{"formula": "ScAg2", "sg": "I4/mmm", "xc": "phonons alone in PBEsol, at 300 K", "electron mean free path at room temperature [nm]": 18.6}
{"formula": "Ca3 N1 Tl1", "sg": "Pm-3m", "xc": "phonons alone in PBEsol, at 300 K", "electron mean free path at room temperature [nm]": 5.2}
{"formula": "Li1 Mo1 N2", "sg": "R3m", "xc": "phonons alone in PBEsol, at 300 K", "electron mean free path at room temperature [nm]": 0.8}
{"formula": "C1 S1 Ti2", "sg": "P63/mmc", "xc": "phonons alone in PBEsol, at 300 K", "electron mean free path at room temperature [nm]": 20.7}
{"formula": "Bi1 Rh1 Sc1", "sg": "F-43m", "xc": "phonons alone in r2SCAN, at 300 K", "electron mean free path at room temperature [nm]": 4.4}
{"formula": "Ge2 Ra1 Rh2", "sg": "I4/mmm", "xc": "phonons alone in PBEsol, at 300 K", "electron mean free path at room temperature [nm]": 15.1}
{"formula": "Ba1 Co2 Ga3 In6", "sg": "P6/mmm", "xc": "phonons alone in PBEsol, at 300 K", "electron mean free path at room temperature [nm]": 18.2}
{"formula": "SrHfP2", "sg": "R-3m", "xc": "phonons alone in PBEsol, at 300 K", "electron mean free path at room temperature [nm]": 15.6}
{"formula": "Cs1 Cu4 P2", "sg": "Cmmm", "xc": "phonons alone in PBEsol, at 300 K", "electron mean free path at room temperature [nm]": 7.6}
{"formula": "Ge1 Ni2 Sr1", "sg": "R-3m", "xc": "phonons alone in PBEsol, at 300 K", "electron mean free path at room temperature [nm]": 9.7}
{"formula": "Hf2 Pd1 Tc1", "sg": "Fm-3m", "xc": "phonons alone in PBEsol, at 300 K", "electron mean free path at room temperature [nm]": 7.2}
{"formula": "Cu1 In1", "sg": "P6/mmm", "xc": "phonons alone in PBEsol, at 300 K", "electron mean free path at room temperature [nm]": 14.1}